Simulation summary

| compound | space group | case | method | remark | computed Eg [eV] |
|---|---|---|---|---|---|
| hexagonal N3 Nb1 Ta2 | P-6, hexagonal | - | DFT (PBEsol) | - | 0.00 |
| Li2BiNbO6 | R-3 | on the lattice of Li2TaNbO6 | SCAN | - | 1.88 |
| TiCoSi | P-62m | -0.75% uniaxial strain along [0001] | optB88-vdW | - | 0.00 |
| TaWMo3P5 | P3m1 | -1.6% biaxial strain in the (10-10) plane | optB88-vdW | - | 0.00 |
| orthorhombic Nb1 O4 W1 | Cmmm, orthorhombic | (100)-plane biaxial strain: -0.8% | DFT (PBE) | - | 0.00 |
| rhombohedral N4 Nb2 Ta1 Zr1 | R-3m, rhombohedral | - | DFT-LDA | - | 0.00 |
| monoclinic Hf1 O4 Sn1 | P2/c, monoclinic | - | DFT-LDA | - | 3.32 |
| tetragonal O5 Ta1 V1 | I4mm, tetragonal | - | AM05 | doubtful: the gap is so narrow that the bands may be crossed or inverted | 0.10 |
| monoclinic ordered PtS0.5Se1.5 | Cm, monoclinic | (100)-plane biaxial strain: +0.8% | TPSS | - | 0.00 |
| trigonal Al2 In1 N6 Y3 | P3m1, trigonal | - | HSE06 hybrid DFT | - | 2.20 |
| monoclinic ordered Cd0.5Zn0.5Ga2O4 | C2/m, monoclinic | (001)-plane biaxial strain: +1% | r2SCAN+D3(BJ) | - | 1.22 |
| tetragonal Ba1 Cl2 Na4 S2 | P4/mmm, tetragonal | - | HSE06@PBE | - | 3.31 |